First-principles data

1. ScAuAgGa (F-43m): DFT-PBEsol lowest Γ-point phonon frequency excluding acoustic modes (imaginary reported as negative) 87.61 1/cm
2. monoclinic aluminium niobate, substitutional Hf impurity at the Al site (Hf$_{\mathrm{Al}}$), doped with 25% hafnium: DFT-r2SCAN unit cell dimension a 12.30 Å, lattice parameter b 3.819 Å, cell length c 6.636 Å, mean distance between the dopant and its 6 nearest neighbours 2.065 Å, change in average atomic volume 5.190 %
3. Mg2Sc2Pt3 (R-3m): MS1 density of states within about 0.2 eV of the Fermi energy 0.535 states/eV per atom
4. Ta$_2$PtAl$_3$ (R-3m), neutral Pt on the Ta site (Pt$_{\mathrm{Ta}}$), 24-atom supercell, referenced to the pure elements: vdW-DF3-opt1 ΔE$_f$ 0.51 eV